First-principles data

Formula; Symmetry; System; Method; Remark; Result
gaseous CoCp(NCMe); -; name: (acetonitrile)(cyclopentadienyl)cobalt; G0W0@ωB97X-D3(BJ)//ωB97X-D3(BJ); "not checked against measurements; a ground state's spin is unsure"; "binding energy of occupied level 13, counted from the highest, with levels of like energy grouped 12.7 eV; binding energy of occupied level 14, counted from the highest, with levels of like energy grouped 12.8 eV; binding energy of occupied level 15, counted from the highest, with levels of like energy grouped 12.8 eV; binding energy of occupied level 16, counted from the highest, with levels of like energy grouped 12.8 eV; binding energy of occupied level 17, counted from the highest, with levels of like energy grouped 13.5 eV; binding energy of occupied level 18, counted from the highest, with levels of like energy grouped 13.5 eV"
HfO2; Pca2_1; Sr-Sr pair (Sr_Hf–Sr_Hf), charge -1, spin 1/2, about C1 symmetry, nucleus: Hf with 7 O at 2.04 to 2.22 Å, 2.1 Å from the atom with the most spin; r2SCAN on HSE06 geometries; "the electron may be partly the host's own; the isotropic part lacks core polarization"; "isotropic component of the ¹⁷⁷Hf hyperfine tensor -21.7 MHz; ¹⁷⁷Hf anisotropic hyperfine parameter b (A∥ = a + 2b) 1.05 MHz"
GaAl3P4; P-43m; Ge on Ga's site, an ordered alloy, with the pure elements as reservoirs; r2SCAN with HSE06 band edges; not checked against measurements; "formation energy (EF = Eg/2) 1.03 eV; lowest-formation-energy charge state at midgap 1 e"
α-cristobalite SiO2(101) surface with 4.9 single silanol groups per nm²; -; band of the antisymmetric Si-O stretch of O bonded to two Si (one mode per cell) at the reacting site before the step O-SiMe3* + AlMe2(OiPr) → O-AlMe(OiPr)* + SiMe4 (earlier: SiMe3(NMe2) binds at O-H and loses NMe2 as HNMe2), 1.6 nm² cell; DFT (PBEsol); -; average interatomic distance in the bonds that stretch 1.637 Å
H/Ge(100)-(2×1) with H-Ge-Ge-H dimers; -; etch step (*Ge)2(*GeH)Ge• + SF4(g) → (*Ge)2(*GeH)GeF + SF3(g) (the dangling bond taking F from SF4), 1.28 nm² cell; RPBE//r2SCAN+rVV10; "not checked against measurements; a structure isn't fully relaxed"; "energy of the separated products relative to the separated reactants -0.82 eV; energy required to desorb the volatile reaction product -0.46 eV"
O vacancy whose neighbors include 2 N in place of 2 O, near the interface of a-HfO2 on a-SiO2; -; 1.2 Å into the amorphous HfO2 from interface 1; HISS; "one site in one model; shallow levels aren't counted; involves a charge at which two N have bonded as N2 or its anion; the defect moves or rebonds away from this site; a nearby site is lower; a lower state of another sort isn't counted"; "lowest-formation-energy charge state with the Fermi level at the valence band edge of amorphous HfO2 6 e; stable charge state at the CBM of amorphous HfO2 -2 e"
In-Ga-O in the amorphous phase (In:Ga at. ratio 1:5); -; "Ga atom (with a share of the trapped electrons; neighbours O at 1.85, 1.89 and 1.95 Å; nearest metal In at 2.53 Å; 4.82 Å from the defect) at interstitial H (charge -1; as a hydroxyl; nearest metals Ga at 2.2 Å, Ga at 2.4 Å, In at 2.7 Å, In at 3.0 Å and Ga at 3.2 Å)"; DFT (r2SCAN); "such values missed their lab check; a learned potential made the glass; metals trap two of the electrons, and in HSE06 such forms are almost never as stable as charge +1; includes a lasting rearrangement of the glass; the sign means little, as η is near 1"; "C_Q (e²qQ/h) of ⁷¹Ga 18.9 MHz; quadrupolar asymmetry 0.89"
surface reaction CH2OH_ads → CHOH_ads + H_ads on tetragonal MoSi2(110) terminated by both Mo and Si atoms; -; -; optB88-vdW//rev-vdW-DF2; the same calculation in rev-vdW-DF2 missed its lab check; activation energy from the adsorbed reactant 0.86 eV
Sb2Te3; -; recoiling Te atom, tetradymite structure, bonded to 3 Sb, 140-atom cell at 0 K, at r2SCAN+rVV10's lattice, kicked about 3° off [0001], 53° from pointing at a bonded neighbour, on a line that passes 2.3 Å from the Te atom 3.8 Å ahead, one trajectory after a recoil of 11.9 eV; r2SCAN molecular dynamics; -; "primary knock-on atom (PKA) kinetic energy Ek at a simulation time of 79.61 fs 3.54 eV; primary knock-on atom (PKA) kinetic energy Ek at a simulation time of 116.38 fs 0.61 eV; primary knock-on atom (PKA) kinetic energy Ek at a simulation time of 176.38 fs 0.09 eV; primary knock-on atom (PKA) kinetic energy Ek at a simulation time of 266.38 fs 0.47 eV; primary knock-on atom (PKA) kinetic energy Ek at a simulation time of 393.88 fs 1.39 eV; primary knock-on atom (PKA) kinetic energy Ek at a simulation time of 591.6 fs 0.09 eV"
hydroxylated rutile SnO2(110), with 4.7 terminal OH and 4.7 bridging OH per nm²; -; "surface O atom (bonded to Sn, and to Sn of the adsorbate; 0.1 Å above the adsorbate-free surface's top heavy atom) beside the adsorbed product of the step O-H* + O-Sn(NMe2)3* → (O)2Sn(NMe2)2* + HNMe2 (earlier: Sn(NMe2)4 binds at O-H and loses NMe2 as HNMe2), coverage 0.78 per nm²"; r2SCAN on r2SCAN+rVV10 geometries; the product may have lower forms; "ground-state q_Bader(O) -1.20 e; QTAIM charge of O in the presence of the core hole, including the hole's charge -0.74 e"
F segregated at the Σ9 (114)[1-10] symmetric tilt grain boundary in fcc Cu; -; one solute atom per 1.08 nm²; DFT (PBEsol); only its sign in r2SCAN was checked against measurements; ΔW_sep per solute atom (Rice-Wang), as-cleaved solute site, negative for embrittlement -1.90 eV
AlN; -; C-Zr pair (C_N–Zr_Al), charge +1, spin 1/2, about C3v symmetry, nucleus: N with 4 Al at 1.89 to 1.90 Å, 2.94 Å from the atom with the most spin, mean of 3 alike; hybrid DFT (HSE06); -; "smallest-magnitude principal value of the ¹⁴N hyperfine tensor 2.31 MHz; intermediate-magnitude principal value of the ¹⁴N hyperfine tensor 2.37 MHz; largest-magnitude principal component of the nitrogen-14 hyperfine interaction 10.9 MHz; core-polarization correction to the ¹⁴N Fermi-contact hyperfine coupling -2.70 MHz"
baddeleyite (ZrO2); -; Ca-Nb pair (Ca_Zr–Nb_Zr), in its lowest form at each charge; DD-r2SCAN; not checked against measurements; "lowest diagonal component of the elastic dipole tensor in its principal axes, for charge state -1 and a Fermi level at the valence band edge (positive if it swells the crystal) 1.9 eV; middle of the three eigenvalues of the elastic dipole P, charge state q = -1, Fermi level pinned at the VBM, P > 0 for expansion 2.4 eV; elastic dipole tensor, max. principal value (q = -1, EF at VBM, > 0 for expansion) 8.8 eV"
coherent epitaxial Si0.5Ge0.5 film on Si(001); -; "Ge atom (bonded to 2 Si at 2.41 Å and 1 Ge at 2.58 Å; 2.1 Å from the defect's centre; 0.6 Å into the Si0.5Ge0.5 from the interface) at a Ge vacancy (charge 0; 2.1 Å into the Si0.5Ge0.5 from the interface) in a stack"; r2SCAN ΔSCF on HSE06 geometries; "atoms' shifts narrowly missed their lab check; one small model of the interface"; Ge 2p binding energy shift referenced to the average in the interior of defect-free Si0.5Ge0.5 -0.23 eV
GaP; -; S-vacancy pair (S_P–V_Ga), charge -1, spin 1/2, about Cs symmetry, nucleus: P with 4 Ga at 2.36 to 2.41 Å, 3.98 Å from the atom with the most spin, mean of 2 alike; hybrid DFT (HSE06); the isotropic part lacks core polarization; "³¹P isotropic hyperfine interaction a_iso 33.8 MHz; ³¹P anisotropic hyperfine coupling constant b (A∥ = a + 2b) 14.9 MHz"
protolytic elimination of HBr from BBr3 + HN(CH3)2 to form BBr2N(CH3)2 in the gas phase; -; -; transition-state theory with Eckart tunneling on ωB97M-V//ωB97X-D3(BJ); "this method missed its lab check on rates; overstated, as the saddle lies below the reactants"; "log10 P_rxn (per collision, T = 100 °C, high-pressure limit) -1.9; log10 P_rxn (per collision, T = 200 °C, high-pressure limit) -2.7; log10 P_rxn (per collision, T = 300 °C, high-pressure limit) -3.2; log10 P_rxn (per collision, T = 400 °C, high-pressure limit) -3.5"